Calculated properties

compound & system & functional & remark & ⁶⁹Ga principal hyperfine coupling constant (smallest in magnitude) [MHz] & ⁶⁹Ga A-tensor eigenvalue of intermediate magnitude [MHz] & ⁶⁹Ga principal hyperfine coupling constant (largest in magnitude) [MHz] \\
\hline
Ga1 P1 & Ga-on-P antisite (GaP), charge 0, spin 1, about C3v symmetry, nucleus: Ga with 4 P at 2.36 to 2.37 Å, 5.96 Å from the atom with the most spin, mean of 6 alike & HSE06 & the ground state is unsure; the isotropic part lacks core polarization & 14.5 & 14.9 & 23.8 \\
Ga1 N1 & Ga-site Os (OsGa), charge 0, spin 1/2, about Cs symmetry, nucleus: Ga with 4 N at 1.93 to 1.95 Å, 3.13 Å from the atom with the most spin, mean of 2 alike & HSE06 & the isotropic part lacks core polarization & -30.5 & -37.9 & -41.2 \\
As1 Ga1 & complex of As-site N and As-site O (NAs–OAs), charge 0, spin 1/2, about Cs symmetry, nucleus: Ga with 1 N at 2.07 Å and 2 As at 2.55 Å, with the most spin & HSE06 & this charge is never the stable one; the isotropic part lacks core polarization & 2305 & 2312 & 2518 \\
monoclinic Ga2O3 & complex of Ga-site Li and O-site N (LiGa–NO), charge +2, spin 1/2, on the Ga site with 4 O at a mean 1.84 Å and the O site with 3 Ga at a mean 1.87 Å, about C1 symmetry, nucleus: Ga with 4 O at 1.83 to 1.88 Å, 5.49 Å from the atom with the most spin & HSE06 & the isotropic part lacks core polarization & 5.25 & 5.29 & 6.78 \\
Mg1 O1 & complex of Mg-site Ga and a missing Mg atom (GaMg–VMg), charge +1, spin 1, about C2v symmetry, nucleus: Ga with 6 O at 1.97 to 2.10 Å, part of the defect, 3.57 Å from the atom with the most spin & HSE06 & the isotropic part lacks core polarization & -1.94 & -2.40 & -2.82 \\
bixbyite In2O3 & complex of In-site Ga and interstitial O (Ga_In–O_i), charge +1, spin 1/2, on the In site with 6 O at a mean 2.19 Å, about C1 symmetry, nucleus: Ga with 6 O at 1.90 to 2.21 Å, part of the defect, 2.01 Å from the atom with the most spin & HSE06 & the isotropic part lacks core polarization & -31.9 & -32.6 & -34.3 \\
α-Al2O3 & complex of O-site C and Al-site Ga (CO–GaAl), charge 0, spin 1, about C1 symmetry, nucleus: Ga with 1 C at 1.90 Å and 5 O at 1.90 to 2.11 Å, part of the defect, 1.9 Å from the atom with the most spin & HSE06 & the isotropic part lacks core polarization & -29.3 & -46.1 & -51.1 \\
tetragonal GeO2 & complex of Ge-site Ga and a missing O atom (GaGe–VO), charge 0, spin 1/2, about Cs symmetry, nucleus: Ga with 5 O at 1.86 to 1.95 Å, part of the defect, 2.95 Å from the atom with the most spin & HSE06 & this charge is never the stable one; the isotropic part lacks core polarization & 147 & 147 & 175 \\